Within DFT (PBEsol), perovskite SrTiO3 with 2 Nb for Ti and 1 Sr vacancy in 8 formula units (lowest arrangement found, stress-free, space group P2, pseudocubic axes a ≤ b ≤ c, single domain at 0 K and fixed strain) (remark: the same calculation in r2SCAN+rVV10 missed its lab check; a very soft mode makes the permittivity uncertain along one axis; the cell is polar, so this may be a frozen ferroelectric's response; omits the quantum motion that keeps real SrTiO3 non-polar) is found to have a lowest principal static dielectric constant of 76.8, a middle eigenvalue of ε_static of 338 and a largest principal static dielectric constant of 580.
Within DD-RSH-CAM, an interstitial Li atom (Li_i) in molybdenite (molybdenum disulfide) (P63/mmc, hexagonal) (remark: a lower state may be missing; this method missed its lab check) is found to have a maximum stable charge state of 1 e and a lowest stable charge state of 0.00 e.